Simulation summary

- CsCl-type AgF, +1% equibiaxial strain in (001): PBEsol lowest optical-branch frequency at the BZ center (negative for an imaginary mode) 143.0 cm⁻¹
- Ba₃TaTi₂O₉ (space group P4/mmm, #123), uniaxially strained by -1.5% along [100]: revPBE net spin moment 0.0 Bohr magnetons per atom
- VCoSi (space group F-43m, #216): PBEsol a 5.362 angstrom, density 5.945 g/cc, mean nearest-neighbor separation 2.322 angstrom
- ScGe₂SbSe₅ (space group P3m1, #156): GW (G0W0@PBE) calculated Eg^dir 0.926 eV
- Ta₄Nb₄SiCN₄ (space group C222, #21), -1.5% equibiaxial strain in (001): PBEsol density of states within about 0.4 eV of the Fermi energy 0.408 states/eV per atom, E_strain 9.000 meV per atom, half-trace of the in-plane stress tensor (compression negative) -7.695 GPa
- YGaScN₃ (space group Cm, #8): PET-OMAD-S (machine-learned potential) G_VRH 39.51 GPa, modulus of elasticity (Hill average) 108.1 GPa
- LiBiTi2O6 (space group R3), +2% biaxial strain in the (0001) plane: PBE (remark: doubtful) average electron effective mass 0.99 m0
- KInOSe (space group Pmm2): PBE+D3 density of states within about 0.2 eV of the Fermi energy 0.134 states/eV per atom
- wurtzite ZnO: PBE0@PBE calculated Eg^dir 3.273 eV [expt.: band gap = 3.3 eV (hexagonal)]
- β-Si3N4 (space group P63/m), +1% biaxial strain in the (0001) plane: PBEsol calculated band gap Eg 4.3 eV [expt.: unstrained Si3N4 (amorphous): band gap = 5.0 eV (298 K)]
- ordered Hf₀.₅Zr₀.₅O₂ (space group Cmmm, #65), uniaxially strained by +1% along [001]: LAK atomic volume 13 Å3/atom
- MgCdSn₂Se₄ (space group P2/m, #10): rev-vdW-DF2 density 5.771 g/cc, mean nearest-neighbor separation 2.859 angstrom, a 7.136 angstrom, length of lattice vector b 4.129 angstrom, lattice parameter c 7.154 angstrom, interaxial angle β in the conventional cell 109.6 deg
- chalcopyrite MgSiP₂, +1.5% equibiaxial strain in (001): PBE direction-averaged hole mass mh (harmonic mean) 0.339 m0, E_strain 2.243 meV per atom, half-trace of the in-plane stress tensor (compression negative) 1.123 GPa
- NiAg (space group R-3m): r2SCAN (remark: doubtful: it includes the strain energy of another functional's geometry) heat of formation 0.3 eV/atom
- InAlPAs (space group Pmm2, #25), +1.5% equibiaxial strain in (001): MACE-MPA-0 (machine-learned potential) atomic volume 25 Å3/atom
- Pb₄GeSe₃Te₂ (space group Cm, #8): PET-OMAD-S (machine-learned potential) lowest optical-branch frequency at the BZ center (negative for an imaginary mode) 23.07 cm⁻¹
- Hf2SnSe6 (space group P-3m1): PBE+D3(BJ) a 3.753 angstrom, lattice parameter c 18.27 angstrom, density 7.075 g/cc, mean nearest-neighbor separation 2.685 angstrom
- Ti₃CN₂ (space group Cmmm, #65): rSCAN (remark: doubtful: it includes the strain energy of another functional's geometry) heat of formation -1.7 eV/atom
- LaNiGa₂ (space group Cmmm, #65), at p = 12 GPa: PBEsol atomic volume 17 Å3/atom
- BaCaZr2O6 (space group P4/mmm): PBE0@PBE calculated Eg^dir 5.926 eV
- Pb₃SiS₈ (space group R-3m, #166), +1.6% equibiaxial strain in (0001): PBEsol (remark: doubtful: it includes the strain energy of another functional's geometry) E_strain -1.949 meV per atom
- InCu7O4 (space group P2/m), at 2 GPa: CHGNet 0.3.0 (machine-learned potential) atomic volume 13 Å3/atom
- Pb2ZrHfO6 (space group I4mm): HSE06 calculated band gap Eg 3.2 eV
- lacunar spinel Mo₄AlS₈ (space group F-43m, #216), -0.75% equibiaxial strain in (001): PBE maximum local spin moment 0.000 μ_B